Simulation summary

compound & system & method & remark & additional specific resistance due to the solute [fΩ m²] & Sharvin-corrected specific resistance [fΩ m²] & 1 − T̄ (T̄ = mean electron transmission probability) [%] & areal Landauer conductance [×10¹⁵ S/m²] \\
\hline
bcc W Σ3(110) twist GB with C solute & interstitial segregant, 1.17 atoms/nm² of boundary & PBEsol + spin-orbit coupling + Landauer transport & the same calculation in r2SCAN missed its lab check on pure metals' clean boundaries; the functionals differ widely on the added resistance; may not be converged & -0.16 & 1.49 & 52.7 & 0.3543 \\
Ni in the Cu (fcc) Σ27 (115)[1-10] symmetric tilt grain boundary & substitutional at Cu site, 3.01 solute atoms/nm² & r²SCAN + Landauer transport & this method missed its lab check on pure metals' clean boundaries; may depend on the cell's size; the solute hardly binds there; the solute's site lies off the boundary plane; may not be converged; the boundary changed form in its last relaxation & 0.029 & 0.151 & 14.6 & 0.9655 \\
substitutional Sn on Al sites at the Σ3 (111)[1-10] STGB in CsCl-structured NiAl & solute coverage of 3.52 nm⁻² & LAK + Landauer transport & the same calculation in r2SCAN missed its lab check on pure metals' clean boundaries; may not be converged & -0.002 & 0.716 & 43.6 & 0.6086 \\
W substituting for Cu at the Σ5 (310)[001] symmetric tilt grain boundary in θ-CuAl2 & solute coverage of 1.1 nm⁻² & LAK + Landauer transport & the same calculation in r2SCAN missed its lab check on pure metals' clean boundaries; may include another fault beside the boundary; may not be converged & 0.386 & 0.910 & 45.3 & 0.4974 \\
Mg at the Σ19 (116)[1-10] symmetric tilt grain boundary in bcc Mo & substituting for Mo, 1.63 solute atoms per nm² & PBEsol + Landauer transport & the same calculation in r2SCAN missed its lab check on pure metals' clean boundaries; may not be converged & 0.042 & 0.861 & 52.3 & 0.6067 \\
Mn replacing Si at a (011) twin boundary in NiSi (MnP-type) & solute coverage of 1.51 nm⁻² & LDA + Landauer transport & the same calculation in r2SCAN missed its lab check on pure metals' clean boundaries; the solute hardly binds there; the solute's site lies off the boundary plane; what a magnetic solute adds depends strongly on the functional; may not be converged & 0.38 & 2.14 & 55.0 & 0.2571 \\
Σ7(321)[-111] symmetric tilt GB of CsCl-type RuAl with W replacing Al & solute coverage of 1.0 nm⁻² & LAK + Landauer transport & the same calculation in r2SCAN missed its lab check on pure metals' clean boundaries; the solute hardly binds there; the solute's site lies off the boundary plane; may not be converged & 0.28 & 1.46 & 66.6 & 0.4564 \\
Mn in place of Ti at the (101) twin boundary in C54-phase TiSi2 & 1.24 solutes/nm², a < b < c setting & LDA + Landauer transport & the same calculation in r2SCAN missed its lab check on pure metals' clean boundaries; what a magnetic solute adds depends strongly on the functional; the functionals differ on the solute's moment; may not be converged; its magnetic state is unsure & 0.523 & 1.50 & 49.1 & 0.3270 \\
Ti substituting for Co at the Σ3 (112)[1-10] symmetric tilt grain boundary in fluorite CoSi2 & 0.96 solute atoms per nm² & r²SCAN + Landauer transport & this method missed its lab check on pure metals' clean boundaries; may not be converged & 0.070 & 1.78 & 59.1 & 0.3319 \\
Ag solute at the fcc Ir Σ7 (321)[-111] STGB & substitutional at Ir site, 3.62 solute atoms/nm² & PBEsol + spin-orbit coupling + Landauer transport & the same calculation in r2SCAN missed its lab check on pure metals' clean boundaries; the solute changed the boundary's structure; the functionals differ widely on the added resistance; may not be converged & -0.036 & 0.707 & 57.4 & 0.8127 \\
Mo at the Σ3 (111)[1-10] symmetric tilt grain boundary (coherent twin) in fcc Rh & substituting for Rh, 1.33 solute atoms per nm² & PBEsol + Landauer transport & the same calculation in r2SCAN missed its lab check on pure metals' clean boundaries; may not be converged & 0.0544 & 0.132 & 22.6 & 1.704 \\
F impurity in the Σ = 7 (0001) twist grain boundary of hcp ruthenium & substitutional at Ru site, 2.26 solute atoms/nm² & r²SCAN + Landauer transport & this method missed its lab check on pure metals' clean boundaries; the solute changed the boundary's structure; may not be converged & 0.059 & 0.686 & 53.6 & 0.7817 \\